Simulation summary

zinc-blende aluminum phosphide, substitutional carbon on the phosphorus site (C_P), 1E20 defects/cc, defect charge -1, free-carrier scattering off by r2SCAN + T-matrix and Boltzmann transport (remark: this method missed its lab check on dopants that give free carriers; the defect's scattering is probably a little low) => reduction of the lattice thermal conductivity at 300 K 32 %, added thermal resistivity at 300 K 4.5 m K/kW